DFT results

Sc4TiO4Se4 in C2/m; r2SCAN; V/N 16.5 Å³ per atom
AlCo₃Y₂Ge₄ in P4̄m2, tetragonal, neutral Vac_Y center, 30-atom supercell, referenced to the pure elements; PBEsol; formation energy 4.57 eV